compound & space group & system & theory & remark & result \\
\hline
cubic gallium monophosphide & - & N-H pair (N$_{\mathrm{P}}$–H$_{\mathrm{i}}$), charge -1, atom: P with 4 Ga at 2.33 to 2.41 Å, 2.8 Å from the defect & HSE06 ΔSCF on r2SCAN geometries & such values missed their lab check, which had only other elements; one k-point can split like atoms by about 0.3 eV & P 2p core-level binding energy shift from the defect-free crystal -0.48 eV \\
ScN & Fm-3m & in shear on (111) along [11-2], other stresses relaxed & HSE06 on r2SCAN geometries & the same calculation in r2SCAN missed its lab check; in r2SCAN an instability sets in before the peak & theoretical shear strength estimated at the r2SCAN peak-stress strain 42.4 GPa \\
HfO$_2$($\bar{1}$11) (monoclinic, hydroxylated, 2.3 terminal OH nm⁻² + 2.3 bridging OH nm⁻²) & - & O atom (in C6H15O3Ti; bonded to H and Ti, and to Hf of the surface) of the adsorbed product of the step O-Ti(OiPr)3* + H2O → O-Ti(OH)(OiPr)2* + iPrOH (earlier: Ti(OiPr)4 binds at O-H and loses OiPr as iPrOH), areal coverage of 0.76 per square nanometer & r2SCAN ΔSCF on r2SCAN+rVV10 geometries & not checked against measurements; the product may have lower forms & ΔBE(O 1s) vs. gas-phase H$_2$O (reference O bonded to 2 H) -2.67 eV; initial-state term of ΔE$_B$(O 1s) relative to O attached to 2 H in H$_2$O gas 0.61 eV; screening contribution to the O 1s binding energy shift with respect to O bound to 2 H atoms in gaseous H$_2$O -3.28 eV \\
NbB2 & P6/mmm & W migration by the vacancy mechanism, on Nb's site, paired with a vacancy of Nb & r2SCAN & not checked against measurements; the ideal crystal is unstable in this method; activation energies built on it missed their lab check & in-plane migration barrier, (001) plane 5.66 eV; upper limit on the migration energy for diffusion in all three dimensions 8.26 eV; highest saddle-point energy for solute jumps, relative to the most stable solute–vacancy pair 5.34 eV \\
clean β-Ga$_2$O$_3$ (010) surface & - & ordered monolayer of the amine C6H7N (R-NH2 → RNH2*, R = phenyl) & rev-vdW-DF2 & not checked against measurements; the uncoated surface has a lower, rebuilt form; a small difference, which magnifies errors & ΔE per added molecule (1.46 → 2.91 molecules/nm², ΔE < 0 favorable) -1.6 eV; ΔE per added molecule (2.91 → 4.37 molecules/nm², ΔE < 0 favorable) -1.5 eV \\
clean (0001) surface of hexagonal La$_2$O$_3$ & - & F atom (bonded to 3 La of the surface) of reacted F2 (split into 2 × F (on La)), areal coverage of 0.83 per square nanometer & HSE06 ΔSCF on r2SCAN+rVV10 geometries & not checked against measurements; other products may be lower; a little less sure, as it converged slowly & BE(F 1s) − BE(F 1s, F bonded to F in F$_2$ gas) -8.71 eV \\
formation of Ta(CH$_3$O)(NH$_2$)* and CH$_3$OH* from Ta(CH$_3$O)$_2$(NH$_2$)* and H* on the nitrogen-terminated (10$\bar{1}$1) facet of ε-TaN & - & - & RPBE//rev-vdW-DF2 & this method puts whole depositions too far uphill & reaction energy relative to isolated adsorbed species, without coadsorbate interactions 1.12 eV \\
single sodium atom on the (100) face of iron & - & - & transition-state theory on RPBE & the same calculation in r2SCAN+rVV10 missed its lab check on barriers; only a scale, as the barrier is under 3 kT & adatom hop rate per path along the easy diffusion direction at 25 °C 1.1e+11 s⁻¹; adatom hop rate per path along the easy diffusion direction at 100 °C 1.9e+11 s⁻¹; adatom hop rate per path along the easy diffusion direction at 250 °C 3.5e+11 s⁻¹; adatom hop rate per path along the easy diffusion direction at 400 °C 4.9e+11 s⁻¹ \\
pre-reaction complex of the gas-phase protolysis Ru(NH$_2$)$_2$Cl$_2$ + NH$_3$ → Ru(NH$_2$)$_3$Cl + HCl & - & total electron spin 0 & ωB97X-D3(BJ) & - & scissile Ru–Cl bond distance 2.35 Å; Ru–Cl Mayer BO (bond cleaved in the reaction) 0.81; scissile H–N bond distance 1.02 Å; H–N Mayer BO (bond cleaved in the reaction) 0.95; Ru–N distance (bond formed in the reaction) 2.08 Å; Mayer bond order (MBO) of the Ru–N bond created during the reaction 0.55 \\
elementary reaction WF$_6$* → WF$_5$* + F* on Si-terminated WSi$_2$(112) (tetragonal phase) at a preadsorbed Si coverage of 14.5 nm⁻² & - & 1.24 nm² of surface per periodic cell & harmonic transition-state theory on r2SCAN+rVV10//rev-vdW-DF2 & the same calculation in rev-vdW-DF2 missed its lab check on clean surfaces' barriers; the search may have missed a lower arrangement of the layer; the saddle is mainly another motion than the bond's breaking; may be too fast, as any rise to the separated fragments isn't counted & log₁₀ of the surface reaction probability per collision from the gas phase at 300 °C 0.0 \\
(NH$_2$ + H)/AlN(10$\bar{1}$0) at full coverage (one NH$_2$ atop each surface Al, one H atop each surface N) & - & band of the bend of NH bonded to three Al (the highest in wavenumber of 4 such; one mode per cell) at the reacting site after the step N-H* + HfCl4 → N-HfCl3* + HCl, cell covering 0.9 square nanometres & rev-vdW-DF2 & not checked against measurements; the product may have lower forms & absolute IR intensity A per cell (E-field perpendicular to the surface) 0.1 km/mol \\
one Pt atom filling a single Zr vacancy 4.3 Å beneath the Si-terminated (021) facet of ZrSi$_2$ & - & axes c < a < b & r2SCAN+rVV10 on rescaled rev-vdW-DF2 geometries & the same calculation in rev-vdW-DF2 missed its lab check on pure metals & Pt-for-Zr substitution energy vs. solid platinum and zirconium 3.14 eV; solute segregation energy (zero at the corresponding site 4.6 Å deep, negative where this site is more stable) 0.25 eV \\
amorphous In-Ga oxide (In:Ga = 3:1) & - & Ga atom (bonded to 4 O; 3.99 Å from the defect) at an O vacancy (charge 0; the missing O was bonded to 2 In and 2 Ga; nearest metals Ga at 1.7 Å, In at 2.3 Å, Ga at 2.4 Å, In at 2.5 Å and Ga at 3.5 Å) & r2SCAN & such values missed their lab check; a learned potential made the glass; the structure isn't a minimum in HSE06; it may ionize in a larger cell & ⁷¹Ga quadrupolar coupling constant C_Q -10.6 MHz; η$_Q$ 0.83 \\
the aqueous cleavage of the Si-Si bond of Si(OH)2-Si on an edge of a ten-atom cage cut from silicon and capped with H, as on a (100) face (a cluster model of silicon) by water (helped by NH3) & - & 3 further explicit waters, etchant at 1 mol/L, associative path & r2SCAN-D4/SMD//B3LYP-D4 & this method missed its lab check; the change with temperature is unreliable & decadic logarithm of the Eyring–Polanyi rate per bond in s⁻¹ at 80 °C with etchant at 1 mol dm⁻³ 5.6 \\
zinc-blende gallium monoarsenide & - & Ga-H pair (Ga$_{\mathrm{As}}$–H$_{\mathrm{i}}$), charge 0, spin 1/2, about Cs symmetry, nucleus: Ga with 4 As at 2.45 to 2.47 Å, 6.22 Å from the atom with the most spin, mean of 2 alike & HSE06 & - & N↑ − N↓ in the atom's Voronoi cell 0.017 electrons; s-orbital spin population in the atom's PAW sphere 0.002 electrons; l = 1 component of the spin population in the atom's PAW sphere 0.012 electrons; atomic d spin population ρ$_d$ (PAW sphere) 0.003 electrons \\
GaP (F-43m) with Ge on 1.56% of the Ga sites (3.9×10²⁰ cm⁻³) & - & periodic array of neutral dopants, at the undoped r2SCAN lattice, no spin-orbit coupling & r2SCAN & not checked against measurements; its carriers are neither clearly free nor bound; the conduction band edge is ill-defined & doping-induced energy shift of the bottom level of the split CB edge manifold -0.100 eV; CB-edge spectral weight in the lowest split level 58 %; energy shift on doping of the second-lowest component of the split conduction band minimum 0.047 eV; unfolded spectral weight of the second-lowest component of the split conduction band minimum 37 % \\
Ru-doped Σ3 (111)[1$\bar{1}$0] symmetric tilt grain boundary of fcc Ir & - & 1 solute atom per 0.77 nm² & PBEsol & only its sign in r2SCAN was checked against measurements & solute-induced change in the work of separation per solute atom in the Rice-Wang model, lowest-energy site on either fracture surface (negative = embrittling) -0.05 eV \\
cubic Mo (molybdenum) & Im$\bar{3}$m & pair of hydrogen interstitials, 108-site cell, pair separation 1.87 Å, 2 common host neighbours, 4 Mo neighbours for each H & RPBE on rescaled r2SCAN geometries & not checked against measurements & binding energy (positive for attraction) -0.103 eV \\
HfCp2Cl2 adsorbed on bare Ru(0001) & - & molecular adsorbate, areal density 0.99 nm⁻² & r2SCAN+rVV10 & partly dissociated, with a bond stretched by over 18% & surface preparation energy (distortion to the adsorption geometry) 0.26 eV; E(adsorbate in adsorbed geometry) − E(relaxed free adsorbate) 6.26 eV; E$_{int}$ between the deformed adsorbate and surface -10.04 eV; nonlocal dispersion contribution to the adsorption energy -1.41 eV \\
α-cristobalite SiO2(101) with 4.9 single silanols per nm² & - & band of the Si-O stretch of OH bonded to Si (mixed with the motion of the slab's own bonds; the higher in wavenumber of 2 such; one mode per cell) at the reacting site after the step Ge-O-H* + HfCl4 → Ge-O-HfCl3* + HCl (earlier: GeCl4 binds at O-H and loses Cl as HCl, then H2O replaces the grafted group's Cl with OH, releasing HCl (three times)), 1.6 nm² cell & PBEsol & not checked against measurements; the product may have lower forms; rough, from few k-points & total in-plane IR intensity per cell (both components added) 160 km/mol \\
amorphous In-Zn mixed oxide with a molar In-to-Zn ratio of 2:1 & - & 10 O atoms (those within 4 Å of the defect) at an O vacancy (charge +2; the missing O was bonded to 4 In and 1 Zn; nearest metals Zn at 2.3 Å, In at 2.4 Å, In at 2.4 Å, In at 2.5 Å and In at 2.8 Å) & r2SCAN & not checked against measurements; a learned potential made the glass; includes a lasting rearrangement of the glass; without the cell's charged background, about 0.2 eV higher per unit of positive charge & mean initial-state ΔE$_B$(O 1s) relative to the same atoms with no defect 0.05 eV \\
CdF$_2$(111) slab & - & ligand transfer F* + AlCl(CH3)2 → Cl* + AlF(CH3)2, which hands Cl to a top Cd atom (originally bonded to 7 F), simulation cell with a 1.50 nm² cross-section parallel to the surface & rev-vdW-DF2//r2SCAN+rVV10 & r2SCAN+rVV10 missed its lab check on barriers; no saddle was found & activation energy E$_a$, referenced to the adsorbed state 0.73 eV \\
4H-carborundum & - & defect pair of vanadium at the Si position and a vacancy on the Si sublattice, minimum-energy configuration at every charge state & r2SCAN & the spin is unsure; not checked against measurements & algebraically smallest eigenvalue of P$_{ij}$, the elastic dipole tensor, in the -3 charge state with E$_F$ at the valence-band edge (positive if the crystal expands) 6.3 eV; intermediate principal double-force moment of the defect (elastic dipole, positive = expansive), charge -3, Fermi level at the top of the valence band 9.6 eV; largest principal elastic dipole component, q = -3, Fermi level referenced to and set at the VBM (positive sign for lattice dilation) 13.1 eV \\
out-diffusion of O at Si-terminated MnP-structured RhSi(011) & - & axes b < a < c, weakest-bound atom of a 5.1 O atoms/nm² adlayer (4 per cell), rest left on the surface, from its most stable site within 2.15 Å below the surface to its most stable surface site & r2SCAN+rVV10 on rescaled rev-vdW-DF2 geometries & not checked against measurements; the saddle leads to a state with a displaced host atom & overall electronic energy barrier (w/o ZPVE) 0.74 eV \\
Al(dmap)Cl2 adsorbed on Al/Cu-terminated η2-CuAl(001) (axes b < c < a) & - & dmap: 1-dimethylamino-2-propoxide & rev-vdW-DF2 & - & adsorption-induced change in zero-point energy 0.01 eV; q$_{ads}$ (Bader) -0.73 e; ΔΦ$_{ads}$ at an area of 1.48 nm² per adsorbate -1.24 eV; largest harmonic frequency of the adsorbed species 3065 cm-1 \\
wurtzite gallium mononitride & P6$_3$mc & Li-S pair (Li$_{\mathrm{Ga}}$–S$_{\mathrm{N}}$), charge 0, spin 1/2, about Cs symmetry, nucleus: N with 4 Ga at 1.94 to 1.96 Å, 3.0 Å from the atom with the most spin, mean of 2 alike & HSE06 & - & l = 1 component of the spin population in the atom's PAW sphere 0.031 electrons \\
amorphous Ga-Zn oxide (Ga:Zn = 5:1) & - & O atom (bonded to 2 Ga and 1 Zn; 1.89 Å from the defect) at interstitial H (charge +1; as a hydroxyl; nearest metals Ga at 2.4 Å, Ga at 2.4 Å, Ga at 2.5 Å, Ga at 2.9 Å and Zn at 3.1 Å) & r2SCAN & not checked against measurements; a learned potential made the glass; without the cell's charged background, about 0.2 eV higher per unit of positive charge; with the core hole its sign may differ & O 1s XPS binding energy shift (initial-state approximation) referenced to the mean of all O sites in the defect-free film -0.12 eV; change in the atom's initial-state O 1s binding energy on introducing the defect 0.18 eV \\
germanium and titanium co-doped tetragonal-phase ZrO$_2$ (P42/nmc), at 6.25% and 6.25% of cation sites, respectively & - & fully relaxed, single Zr$_{28}$Ge$_2$Ti$_2$O$_{64}$ SQS & r2SCAN & not checked against measurements & pseudocubic lattice parameter, shortest axis 5.056 Å; pseudocubic lattice parameter b$_{pc}$, with a$_{pc}$ ≤ b$_{pc}$ ≤ c$_{pc}$ 5.069 Å; length of the longest pseudocubic cell edge 5.257 Å \\
the reaction ScCp2Cl* → ScCp2* + Cl* on Al/Sc-terminated Al3Sc(111) precovered with 2.5 (Cp) per nm² & - & 2.03 nm² cell & optB88-vdW//rev-vdW-DF2 & the same calculation in rev-vdW-DF2 missed its lab check on clean surfaces' barriers; the surface itself rearranges; any barrier to entering the layer is left out & transition-state energy relative to the gas-phase reactant -0.42 eV \\
Co & Fm-3m & solute Al on the (111) surface, unreconstructed, with the B step (close-packed, with a triangular microfacet), on the vicinal (332) surface with terraces 11.3 Å wide, one Al per 7.3 Å of step, with Al as an adatom on the terrace, in an fcc hollow & PBEsol & - & Δz above the unrelaxed top layer of the terrace 1.82 Å; closest Al-Co contact 2.36 Å \\
H interstitial near the interface of a-SiO$_2$ and the ($\bar{2}$01) face of β-phase Ga$_2$O$_3$ & - & depth of 1.6 Å in amorphous SiO$_2$ from interface 2, 1 O neighbor(s) in charge state +1, 1 Ga neighbor(s) in charge state -1 & HSE06 & one site in one model; one charge is only metastable; the H stays a proton, with its electrons on the stack's own atoms; not converged with the cell's size; its depth differs with its charge; this method missed its lab check; includes rebonding & vertical level above valence band of β-Ga2O3 (charge 0 to +1) 1.64 eV; E$_{relax}$ after vertical transition (0 → +1) 4.13 eV; ΔQ (+1/0) 22.8 amu^½ Å \\
a-In–Ga–Zn–O with cation ratio In:Ga:Zn = 1:4:1 & - & O atom (bonded to 2 Ga; to 3 Ga without the defect; 2.60 Å from the defect) at an O vacancy holding two H (charge 0; as two H on metals; the missing O was bonded to 2 Ga and 1 Zn; nearest metals Ga at 1.8 Å, Ga at 2.4 Å, Zn at 2.6 Å, Ga at 3.0 Å and Ga at 3.6 Å) & r2SCAN & such values missed their lab check; a learned potential made the glass; includes a lasting rearrangement of the glass & electric quadrupole coupling constant C_Q of the O-17 nucleus -4.76 MHz; η$_Q$ 0.86 \\